First-principles data

one Ag atom on free-standing monolayer 1H-WS2 with two neighbouring empty S columns, where it lands by r2SCAN+rVV10 -> Bader charge of Ag 0.13 e, Hirshfeld moment of Ag 0.02 μB, net spin moment 1 μB, shortest Ag-W distance 2.79 Å
SiClF3 adsorbed at the Si-terminated (011) face of MnP-structured RhSi, with axes b < a < c by RPBE//rev-vdW-DF2 (remark: the same calculation in rev-vdW-DF2 missed its lab check) -> adsorption energy (negative if bound) 0.16 eV, formation energy (against HF(g), SiH4(g), HCl(g) and H2(g)) -4.00 eV
wurtzite-type GaN with scandium substituted on 45.8% of the cation sites, σ = 0, single SQS configuration, Ga26Sc22N48 by DFT (LDA) (remark: the same calculation in r2SCAN+rVV10 missed its lab check) -> optical permittivity perpendicular to c 6.30, optical permittivity along c 6.56
Si, interstitial manganese, total magnetic moment 4 μB for q = +1 and 3 μB for q = 0 by DD-r2SCAN (remark: from an extrapolated curve; such barriers missed their lab check, and real ones can be far lower) -> classical capture barrier from the configuration-coordinate curves (electron capture at charge +1) 0.23 eV, classical capture barrier from the configuration-coordinate curves (hole capture at charge 0) 2.01 eV
alpha-Al2O3 [R-3c], interstitial Rh, net spin 1 μB at charge +2 and 2 μB at charge +1 by DFT (r2SCAN) (remark: the carrier changes its orbital on the way; from an extrapolated curve; such barriers missed their lab check, and real ones can be far lower) -> classical capture barrier from the configuration-coordinate curves (hole capture at charge +1) 0.47 eV
two-atom system of uncharged H and K in free space, lowest electronic state found, classical scattering, repulsive part of the potential, K projectile on a stationary H target, lab-frame energy by scalar-relativistic r2SCAN (remark: not checked against measurements) -> nuclear stopping cross section (at 3979 eV) 162 eV Å², nuclear stopping cross section (at 11936 eV) 201 eV Å², nuclear stopping cross section (at 39788 eV) 189 eV Å², nuclear stopping cross section (at 119364 eV) 147 eV Å²
cleavage of the Si-O bond in the hydrogen silsesquioxane model cluster SiH2(OH)-OSiH3 by aqueous OH⁻, 3 additional explicit water molecules, 1 M etchant, associative mechanism by ωB97M-V/C-PCM//B3LYP-D4 (remark: this method missed its lab check; the change with temperature is unreliable) -> log10 of the Eyring rate per bond in s⁻¹ (80 °C, 1 mol/L of etchant) 6.9
CuCl⁻ formation through loss of neutral H2O in DEA to gaseous CuCl(OH2) by CCSD(T)//ωB97X-D3(BJ) (remark: not checked against measurements) -> thermochemical threshold energy at 0 K -0.04 eV
Br_Nb defect 4.1 Å beneath the Si-terminated (10-12) surface of NbSi2, relaxed Br position: off-site by RPBE on rescaled rev-vdW-DF2 geometries (remark: the same calculation in rev-vdW-DF2 missed its lab check on pure metals; a host atom moved far off its site) -> substitution energy (Br taken from gaseous HBr minus ½ H2, Nb returned to solid Nb) 6.27 eV
HF attack on a VO(OH)2-OVO(OH)2 cluster representing V2O5 with V–O bond rupture in aqueous medium, 3 added explicit waters, c(etchant) = 1 mol/L, via initial addition of the new group to the metal by ωB97M-V/SMD//B3LYP-D4 (remark: this method missed its lab check; the metal has fewer neighbors than in many solids, so may react far more easily than its film; the metal may hold too few waters; ωB97M-V's barriers on metals are below measured ones; forms with a further bridge, which can be much lower, were left out) -> Gibbs energy barrier at 25 °C (largest rise from the reactants or any minimum reached first) 55.9 kJ/mol, log10 of the Eyring rate per bond in s⁻¹ (25 °C, 1 mol/L of etchant) 3.0
amorphous InGaZnO4 of low density (5.24 g/cm³), In atom (bonded to 6 O; to 5 O without the defect; 2.67 Å from the defect) at an O vacancy holding two H (charge +2; as one H on metal and a hydroxyl; the missing O was bonded to 1 In, 1 Ga and 1 Zn; nearest metals Ga at 1.6 Å, Zn at 2.0 Å, Zn at 3.0 Å, In at 3.0 Å and In at 3.6 Å) by LAK on r2SCAN geometries (remark: such values missed their lab check, which had only other elements; a learned potential made the glass; the sign means little, as η is near 1) -> quadrupole coupling C_Q of ¹¹⁵In 181 MHz
antipolar orthorhombic (Pbca) HfO2 doped with 18.8 cat.% Nd, charge-compensated by oxygen vacancies on 4.69% of the O sites, σ = 0, single SQS configuration, Hf26Nd6O61 by HSE06 on r2SCAN+rVV10 geometries (remark: not checked against measurements; the polar phase is strongly distorted; the antipolar phase is strongly distorted; 4f levels left out) -> highest filled level relative to the polar Pca21 phase's (aligned at the anions) -0.01 eV, lowest empty level relative to the polar Pca21 phase's (aligned at the anions) 0.05 eV
reaction Ir(acac)(CO)* → Ir(CO)* + acac* on Al/Ir-terminated IrAl(110), acac: acetylacetonate by rev-vdW-DF2 (remark: this method missed its lab check; the barrier may be far too high, as the path may not begin at the reactant's lowest pose) -> activation barrier from the adsorbed reactant 0.86 eV
the reaction CHOH* → COH* + H* on Mo/N-terminated β-Mo2N(001) by harmonic transition-state theory on rev-vdW-DF2 (remark: this method missed its lab check on barriers; only an estimate, as no saddle converged) -> log10 of the backward rate constant in s⁻¹ (300 °C, per site at unit coverages) 5.2
amorphous HfO2 with 6.7×10¹⁴ OH/cm², reaction O-H* + HfCl4 → O-HfCl3* + HCl at a full inhibitor layer of butylamine (bound by BuNH2 + OH* → C4H10N* + H2O; 4.2 per nm²), 1.19 nm² supercell, gas pressure 10 Pa by transition-state theory on rev-vdW-DF2//r2SCAN+rVV10 (remark: not checked against measurements; from a constrained structure, not a true saddle; one patch of a glass that a learned potential made; the top may be a constrained point on the way into the layer; with estimated vibrations) -> log10 of the rate constant of the reaction from the adsorbed state in s⁻¹ (250 °C) 8.8
TiN(111)/orthorhombic Hf0.5Zr0.5O2/TiN(111) stack, Zr atom (bonded to 4 O at 2.19 to 2.31 Å and 1 Ti at 2.97 Å; 2.5 Å into the orthorhombic Hf0.5Zr0.5O2 from the electrode's outer plane that the polarization points towards) in a stack by DFT (r2SCAN) (remark: one small model of the interface; the stack's own moments are left out) -> Bader charge of Zr (ground state) 1.20 e, gain of electrons on the atom with a core hole (in the bands within about 1 eV of the Fermi level) 0.85
Nb at the Σ9 (114)[1-10] symmetric tilt grain boundary in bcc Mo, one solute atom per 0.84 nm² by DFT (r2SCAN) (remark: only its sign was checked against measurements) -> Rice-Wang change in the work of separation per solute atom (negative if embrittling) (solute at its most stable site on either fracture surface) 0.40 eV, change in the work of separation per area (solute at its most stable site on either fracture surface) 0.08 J/m²
Rh(CH3C(O)CHC(CH2)O)(acac)2 adsorbed on Rh(111), acac: acetylacetonate by RPBE//rev-vdW-DF2 (remark: the same calculation in rev-vdW-DF2 missed its lab check) -> formation energy (against Rh(s), CH4(g), H2O(g) and H2(g)) 21.81 eV
amorphous Al2O3 between W(110) electrodes, O atom (bonded to 4 Al at 1.87 to 2.05 Å; 3.7 Å into the amorphous Al2O3 from the electrode's outer plane) in a stack by PBEsol ΔSCF on r2SCAN geometries (remark: atoms' shifts narrowly missed their lab check; one small model of the interface; the stack has a lower, rebuilt form; the oxide's binding energies are probably too high) -> core-level O 1s binding energy (from the Fermi level, calibrated to one measured line) 532.19 eV
HfO2 with the monoclinic P21/c structure and 6.25% cationic substitution by Ti, σ = 0, single SQS configuration, Hf30Ti2O64 by hybrid DFT (HSE06) -> mean static permittivity (at fixed strain) 18.4, lowest principal static permittivity (at fixed strain) 15.0, middle principal static permittivity (at fixed strain) 18.9, highest principal static permittivity (at fixed strain) 21.3
the reaction NH2NH* → NHNH* + H* on W(110) by harmonic transition-state theory on r2SCAN+rVV10//rev-vdW-DF2 (remark: the same calculation in rev-vdW-DF2 missed its lab check on barriers) -> log10 of the forward rate constant in s⁻¹ (200 °C) 4.2, log10 of the forward rate constant in s⁻¹ (300 °C) 5.9, log10 of the forward rate constant in s⁻¹ (400 °C) 7.1, log10 of the backward rate constant in s⁻¹ (300 °C, per site at unit coverages) -4.3
interstitial C at the metastable form of the coincidence interface of C54 TiSi2(001) with N-terminated wurtzite AlN(000-1), 0.79 nm² per solute atom, 4:9 coincidence of surface unit cells, 0.1° in-plane rotation, strain in AlN of 2.5% and 1.9%, a-axis shortest and c-axis longest by DFT (r2SCAN) (remark: this method missed its lab check; an idealized interface, with no sites tried inside the AlN; the clean interface may be only metastable; the fracture surfaces are metastable; may not be fully relaxed; the conductor would break within itself first) -> Rice-Wang change in the work of separation per solute atom (negative if embrittling) (solute on the TiSi2 fracture surface) -0.34 eV, change in the work of separation per area (solute on the TiSi2 fracture surface) -0.07 J/m²
C(ads) on TiSi(210) (Si termination, cell axes b < c < a) by rev-vdW-DF2 (remark: this method missed its lab check; the surface itself rearranges) -> formation energy (against CH4(g) and H2(g)) 2.16 eV
amorphous In-Ga-Zn oxide (In:Ga:Zn = 1:2:1), O atom (bonded to 1 In and 2 Ga; 3.74 Å from the defect) at an O vacancy (charge +2; the missing O was bonded to 1 In and 2 Ga; nearest metals Ga at 2.0 Å, In at 2.4 Å, Ga at 2.6 Å, Zn at 2.6 Å and In at 3.2 Å) by DFT (r2SCAN) (remark: not checked against measurements; a learned potential made the glass; includes a lasting rearrangement of the glass; without the cell's charged background, about 0.2 eV higher per unit of positive charge; with the core hole its sign may differ) -> initial-state O 1s binding-energy shift (relative to its element's mean in the defect-free film) 0.40 eV, initial-state O 1s binding-energy shift (relative to the same atom without the defect) -0.17 eV
gaseous OEt, name: ethoxyl radical by ωB97M-V without VV10//ωB97X-D3(BJ) (remark: a structure keeps a stray imaginary mode) -> dipole moment 2.11 D
perovskite LaYO3, stress-free, space group Pnma, pseudocubic axes a ≤ b ≤ c by DFT-PBEsol -> lattice constant a 4.202 Å, lattice constant b 4.202 Å, lattice constant c 4.235 Å, volume per formula unit 74.71 Å³
non-crystalline In-Zn oxide of metal composition In:Zn = 5:1, In atom (neighbours O at 2.08, 2.11, 2.12, 2.22 and 2.24 Å; nearest metal In at 3.27 Å; 4.89 Å from the defect) at an O vacancy (charge +1; the missing O was bonded to 3 In and 1 Zn; nearest metals In at 1.7 Å, Zn at 2.4 Å, In at 2.7 Å, In at 2.9 Å and In at 2.9 Å) by LAK on r2SCAN geometries (remark: a learned potential made the glass; it may ionize in a larger cell; this form is never the stable one in HSE06) -> net s spin on the atom (in its PAW sphere) 0.007 electrons, net p spin on the atom (in its PAW sphere) 0.003 electrons, net d spin on the atom (in its PAW sphere) 0.000 electrons
Hf5CuSb3 [P63/mcm], r2SCAN structure by r2SCAN + SOC + Boltzmann transport with a constant mean free path (remark: the same calculation in r2SCAN missed its lab check; so anisotropic that a polycrystal's value can lie far from the mean) -> ordinary weak-field Hall coefficient at 295 K (negative if electron-like) (field along a) 2.57 ×10⁻¹⁰ m³/C, ordinary weak-field Hall coefficient at 295 K (negative if electron-like) (field along c) -24.4 ×10⁻¹⁰ m³/C, ordinary weak-field Hall coefficient at 295 K (negative if electron-like) (averaged over directions) -6.43 ×10⁻¹⁰ m³/C
CH3C(CH)CHC(CH3)CH2O* dissociation to CH3C(C)CHC(CH3)CH2O* + H* at the (10-11) surface of ruthenium by r2SCAN+rVV10//rev-vdW-DF2 (remark: the same calculation in rev-vdW-DF2 missed its lab check) -> activation barrier from the adsorbed reactant 0.39 eV
N vacancy near the interface of Al0.25Ga0.75N strained in-plane to the GaN(0001) lattice, 6.1 Å into Al0.25Ga0.75N from interface 1, Ga-face GaN (0001) / Al0.25Ga0.75N, mixed 1 Al, 3 Ga coordination by hybrid DFT (HSE06) (remark: one site in one model; shallow levels aren't counted) -> stable charge with the Fermi level at the VBM of GaN 3 e, stable charge with the Fermi level at the CBM of GaN 0.00 e
dissociative electron ionisation of an isolated HfClBr molecule into HfCl⁺, atomic bromine and 2 outgoing electrons by B2GP-PLYP-D3(BJ)//ωB97X-D3(BJ) (remark: not checked against measurements) -> thermochemical threshold energy at 0 K 11.57 eV
one Ne atom on free-standing graphene with a six-atom hole (one ring) whose 6 rim atoms each carry one H by transition-state theory on RPBE-D3(0) on r2SCAN+rVV10 geometries (remark: not checked against measurements; rough, by a factor of ten or more; no tunnelling) -> log10 of the rate of crossing the barrier through the sheet in s⁻¹ (per opening, from the gas at 1 bar, 25 °C) -7.1, log10 of the rate of crossing the barrier through the sheet in s⁻¹ (per opening, from the gas at 1 bar, 400 °C) 0.4